DFT results

[PET-MAD-S 1.6+D3(BJ) (machine-learned potential)] Cd4Mg2S5Te [P3m1]: G_Hill = 16.49 GPa, polycrystalline Young's modulus (Hill) = 45.07 GPa, elastic stiffness c11 = 83.63 GPa, elastic stiffness c12 = 45.49 GPa, elastic stiffness c13 = 39.08 GPa, elastic stiffness c33 = 92.76 GPa
[HSE06@PBE] Cd2SnO4 (cadmium stannate) [Pbam]: theoretical smallest direct gap = 1.789 eV
[DFT-PBE] LuInGa2O6 [Cm]: volumetric mass density = 6.999 g/cm^3, mean nearest-neighbor separation = 1.963 angstrom, lattice parameter along the a axis = 12.34 angstrom, unit cell dimension b = 3.337 angstrom, unit-cell edge length c = 6.102 angstrom, conventional unit-cell parameter β = 97.20 deg
[DFT-r2SCAN] TiWO5 [Pmn21], under biaxial strain of +1.2% in the (001) plane: strain energy = 2.832 meV/atom, average of the two in-plane principal stresses (tension taken as positive) = 3.041 GPa
[optB88-vdW] VCoB2 [I-4m2], at p = 7.5 GPa: DOS near E_F (about ±0.2 eV) = 0.489 states/eV per atom
[DFT-PBE] fcc palladium: DOS near E_F (about ±0.2 eV) = 2.228 states/eV per atom, average v_F = 2.786 10⁵ m/s, G_Hill = 43.12 GPa, polycrystalline Young's modulus (Hill) = 119.2 GPa, elastic stiffness c11 = 201.6 GPa, elastic stiffness c12 = 153.0 GPa [experiment: shear modulus 44.1 GPa (polycrystal, 293 K), Young's modulus 113 GPa (polycrystal, 291 K, cast, static or longitudinal vibrations), C11 234 GPa, C12 176 GPa (fcc, 298 K)]
[DFT (LDA)] AlB7N8 [Imm2] (remark: doubtful): hole effective mass (harmonic mean over directions) = 1.284 m_0
[DFT-r2SCAN] ordered GaP0.25As0.75 [P-43m]: E_f = -0.47 eV/atom